According to r2SCAN, a neutral O vacancy (VO) in AcTiO₃ (space group I4/mcm) (O-rich regime) has an energy of formation of 6.3 eV.

At the r²SCAN+rVV10 level, a neutral Cu vacancy in KCuHfTe2S (space group Cmcm) (Cu-rich) shows an energy of formation of 0.3 eV.

At the HSE06 level, a neutral O vacancy in Gd2Ge2O7 (space group P41212) (O-rich) shows an energy of formation of 3.8 eV.

According to r²SCAN+rVV10, a neutral Te vacancy (VTe) in BiSb₃Te₆ (space group R3m) (Te-rich regime) has an energy of formation of 1.6 eV.

According to r2SCAN, a neutral O vacancy in Zr7SnO16 (space group P-1) (O-rich) has an energy of formation of 4.5 eV.

According to r2SCAN, a neutral O vacancy (VO) in GdCu₂O₄ (space group C2/c) (O-rich regime) has an energy of formation of 2.5 eV.

According to r2SCAN, a neutral B vacancy in Hf2BC (space group Cmcm) (B-rich) has an energy of formation of 2.7 eV.

According to r²SCAN+rVV10, a neutral Te vacancy (VTe) in Ca₁₀Sb₂Te₇ (space group I-4m2) (Te-rich regime) has an energy of formation of 4.4 eV.

According to r2SCAN, a neutral Cu vacancy (VCu) in CuZn₁₉SnGe₁₉N₄₀ (space group P1) (Cu-rich regime) has an energy of formation of 3.0 eV.

At the r²SCAN+rVV10 level, a neutral S vacancy (VS) in Li₇BiS₂ (space group C2/m) (S-rich regime) shows an energy of formation of 4.9 eV.

At the r2SCAN level, a neutral S vacancy (VS) in MgMo₃S₄ (space group P1) (S-rich regime) shows an energy of formation of 3.5 eV.

According to r2SCAN, a neutral O vacancy (VO) in Pb₃Sc₄O₁₂ (space group P-1) (O-rich regime) has an energy of formation of 2.0 eV.

At the r²SCAN+rVV10 level, a neutral Zn vacancy in CsGdZnSe3 (space group Cmcm) (Zn-rich) shows an energy of formation of 3.2 eV.

At the r2SCAN level, a neutral N vacancy in Ca(N3)2 (space group Fddd) (N-rich) shows an energy of formation of 0.6 eV.

According to r²SCAN+U, a neutral O vacancy (VO) in CsFeGe₂O₆ (space group I4₁/a) (O-rich regime) has an energy of formation of 3.3 eV.

At the r2SCAN level, a neutral Sc vacancy (VSc) in LaSc₃Se₆ (space group P2₁/m) (Sc-rich regime) shows an energy of formation of 6.4 eV.

According to r2SCAN, a neutral O vacancy (VO) in Ca₆Sc₁₅Th₂HfO₃₂ (space group Pm) (O-rich regime) has an energy of formation of 6.2 eV.